r2SCAN+rVV10 on rescaled r2SCAN geometries gives O$_\text{i}$ diffusion in Al$_3$Ni$_2$ [P$\bar{3}$m1, trigonal] (remark: not checked against measurements; a lower path may have been missed; reaching this path from the most stable site may cost more) a migration energy E$_m$ within the (001) plane excluding ZPE of 0.91 eV and a diffusion barrier in the (001) plane with r2SCAN zero-point correction of 0.91 eV.

RPBE on rescaled r2SCAN geometries gives H$_\text{i}$ diffusion in AlN$_2$Ti [I4$_1$/amd, tetragonal] (remark: not checked against measurements; by separate channels that join only at a higher energy) a migration energy E$_m$ within the (001) plane excluding ZPE of 0.28 eV and a diffusion barrier in the (001) plane with r2SCAN zero-point correction of 0.20 eV.

DFT (r2SCAN) predicts that Cl migration by the interstitial mechanism in Ta2N [P-31m] (at rest Cl takes a site of N and pushes that atom out) (remark: not checked against measurements; the lowest interstitial has a host atom off its site, which may take a high barrier to reach; the small cell strains the saddle, raising its energy; reaching this path from the most stable site may cost more) has a migration energy E$_m$ within the (001) plane excluding ZPE of 0.55 eV and a migration energy E$_m$ within the (001) plane including zero-point energy of 0.54 eV.

r2SCAN+rVV10 on rescaled r2SCAN geometries predicts that O$_\text{i}$ diffusion in Al$_3$Ti [I4/mmm, tetragonal] (remark: not checked against measurements) has a migration energy E$_m$ within the (001) plane excluding ZPE of 0.32 eV and a diffusion barrier in the (001) plane with r2SCAN zero-point correction of 0.32 eV.

r2SCAN+rVV10 on rescaled r2SCAN geometries predicts that H migration by the interstitial mechanism in TiAl [P4/mmm] (remark: not checked against measurements; run without spin, though r2SCAN would give the crystal moments) has a migration energy E$_m$ within the (001) plane excluding ZPE of 0.54 eV and a diffusion barrier in the (001) plane with r2SCAN zero-point correction of 0.57 eV.

DFT (r2SCAN) gives H migration by the interstitial mechanism in Ti2AlN [P63/mmc] (remark: not checked against measurements) a migration energy E$_m$ within the (001) plane excluding ZPE of 0.41 eV and a migration energy E$_m$ within the (001) plane including zero-point energy of 0.42 eV.